Computed values

* Ti2MgC [R3m, no. 160]: MACE-MPA-0 (machine-learned potential) cell volume per atom 15.0 Å³/atom
* Sn3P4 [P-43m, no. 215]: LDA cell volume per atom 23.4 Å³/atom
* ZnAg4La [Cmmm, no. 65]: HSE06 (remark: without LO-TO splitting) highest optical phonon frequency at Γ 180 1/cm
* BeHgZnS3 [Imm2], +1.5% biaxial strain in the (100) plane: PBEsol lowest zone-center optical phonon frequency (negative if imaginary) 38.79 1/cm
* In2AgPSe2 [I-4m2, no. 119], -1% equibiaxial strain in (001): HSE06 strain perpendicular to the (001) plane 1.231 %
* Li2Al2SeS3 [C2]: optB88-vdW+U theoretical minimum direct band gap 3.436 eV
* Al9Ti2Y [P-3m1, no. 164]: PET-OMAD-S (machine-learned potential) polycrystalline transverse sound velocity 4.104 km/s, elastic Debye temperature θ_D 531.3 K
* Li2BeCl4 [I-42m, no. 121]: HSEsol theoretical band gap 7.54 eV
* Ta3Si2 [P4/mbm, no. 127]: PBEsol density of states N(E) averaged over approximately E_F ± 0.4 eV 0.526 states/eV per atom, Voigt–Reuss–Hill shear modulus 125.3 GPa, VRH-averaged elastic modulus E 316.6 GPa, C11 387.7 GPa, C12 144.5 GPa, C13 158.9 GPa
* HfTaAl4 [F-43m]: PET-MAD-S 1.6 (machine-learned potential) bulk elastic modulus 135 GPa
* BiSnCaBa [Pmmm, no. 47]: PET-OMat-S (machine-learned potential) cell volume per atom 34.5 Å³/atom
* FeC2N2SeS [Cm, no. 8]: r2SCAN+rVV10 (remark: not the ground state) average of the 2 shortest interatomic distances from the Fe site 1.995 angstrom